K2RuCl6 (space group C2/m, no. 12) / r2SCAN+rVV10 / conduction-band effective mass at 8° from the c axis 15 m0 / conduction-band effective mass along b 22 m0 / electron eff. mass (8° off the (100) normal) 33 m0
Cs4Rb2SbAs (space group P-6m2) / r2SCAN+rVV10 / average net Bader charge per Cs atom 0.62 e / average net Bader charge per Rb atom 0.67 e / average net Bader charge per Sb atom -1.91 e / average net Bader charge per As atom -1.92 e
Ca4Ag3Si (space group R-3m, no. 166) / DFT (r2SCAN) / density of states at the Fermi energy 0.44 per eV per atom
Li3Rh3GeO8 (space group R-3m) / DFT (r2SCAN) / oxygen 2p occupation number per atom 5.0 / occupied O 2p band centre relative to the VBM -4.46 eV
CaTeO4 (space group Pbcn) / DFT (r2SCAN) / average QTAIM atomic volume of Ca 12.3 Å^3 / average QTAIM atomic volume of Te 8.8 Å^3 / average QTAIM atomic volume of O 15.5 Å^3
MgSiAsP (space group Cc, no. 9) / GW (G0W0@r2SCAN) / calculated E_g^dir 2.22 eV / quasiparticle renormalization factor Z at the VBM 0.77 / renormalisation factor Z at the conduction-band minimum 0.79 / calculated fundamental gap including spin–orbit effects 2.20 eV / calculated minimum vertical band gap in the presence of SOC 2.20 eV
Zr20Sn13 (space group P2/m, no. 10) / DFT (r2SCAN) / average QTAIM atomic volume of Zr 18.1 Å^3 / average QTAIM atomic volume of Sn 29.9 Å^3
Na2CuPdBr6 (space group P21/c, no. 14) / r2SCAN+U+rVV10 / copper 3d occupation number per atom 9.7 / occupied Cu 3d band centre relative to the VBM -2.46 eV / palladium 4d occupation number per atom 8.7 / occupied Pd 4d band centre relative to the VBM -3.07 eV / bromine 4p occupation number per atom 5.5 / occupied Br 4p band centre relative to the VBM -2.67 eV
La3As2O (space group Pnma, no. 62) / r2SCAN+rVV10 / maximum ρλ over the transport axes 93.3 ×10⁻¹⁶ Ω m²
Ta5Nb4In2 (space group C2/m, no. 12) / DFT (r2SCAN) / average QTAIM atomic volume of Ta 18.7 Å^3 / average QTAIM atomic volume of Nb 17.5 Å^3 / average QTAIM atomic volume of In 20.6 Å^3
K2PtTe2 (space group Immm, no. 71) / r2SCAN+rVV10 / shear modulus 12.7 GPa / elastic modulus 33.2 GPa / negative ratio of transverse to axial strain 0.31 / density 5.53 g/cm³ / B 26.7 GPa / universal anisotropic index 3.5
Ba3GaSn2O9 (space group P-3m1, no. 164) / DFT (r2SCAN) (remark: metallic, and in good metals electrons carry most of the heat) / Pugh's ratio B/G 1.91 / longitudinal speed of sound 6.08 km/s / v_t 3.38 km/s / mean sound velocity v_m 3.76 km/s / Debye temperature (Θ_D) 468 K / minimum lattice thermal conductivity 1.2 W/m·K
NbPt9Ga2 (space group P4/mmm, no. 123) / DFT (r2SCAN) / color coordinate L* 83 / a* value -2 / CIELAB b* (+ yellow, − blue) 0.00 / CIELAB chroma C* 2
C28H16N10NiS4 (space group I-4) / r2SCAN+rVV10 / calculated E_g^dir 1.39 eV
ordered Ba0.75Ca0.25Au (space group P4/mmm, no. 123) / DFT (r2SCAN) / barium 5p occupation number per atom 6.0 / DOS-weighted average of E − E_F over occupied Ba 5p states -14.34 eV / gold 5d occupation number per atom 9.8 / DOS-weighted average of E − E_F over occupied Au 5d states -4.62 eV
NaRh2GeAs (space group I4mm) / DFT (r2SCAN) / interband contribution to ε_2 at 3 eV 10 / interband contribution to ε_2 at 5 eV 5.5
Cr2AlB2 (space group Cmmm, no. 65) / DFT (r2SCAN) / V/N 9.4 Å³ per atom
Ba2Zr2O5 (space group P4/mmm, no. 123) / DFT (r2SCAN) / barium 5p occupation number per atom 5.9 / DOS-weighted average of E − E_F over occupied Ba 5p states -14.09 eV / zirconium 4d occupation number per atom 2.0 / DOS-weighted average of E − E_F over occupied Zr 4d states -5.29 eV / oxygen 2p occupation number per atom 5.0 / DOS-weighted average of E − E_F over occupied O 2p states -5.41 eV
Ag2SbBr5 (space group Cm) / r2SCAN+rVV10 / E_form -0.46 eV per atom
Sc2PtAl (space group Pmm2, no. 25) / DFT (r2SCAN) / density of states at the Fermi energy 0.36 per eV per atom
Nb2MoO6 (space group P2/c, no. 13) / r2SCAN+U / magnetic moment 0.00 μB per atom
Ag3Mn3TiS8 (space group R-3m, no. 166) / DFT (r2SCAN) / ω_p 1.94 eV / root-mean-square Fermi velocity 3.43 ×10⁵ m/s / electrical resistivity times electron MFP 51.0 ×10⁻¹⁶ Ω m² / smallest intraband plasma frequency 1.65 eV / maximum plasma energy ħω_p 2.07 eV / best-axis ρλ 46.1 ×10⁻¹⁶ Ω m²
Cu2InAlS4 (space group I-42m, no. 121) / hybrid DFT (HSE06) / calculated VBM–CBM gap 1.76 eV
Sr3AgAl3Ge2 (space group P-62m, no. 189) / DFT (r2SCAN) / E_form -0.44 eV per atom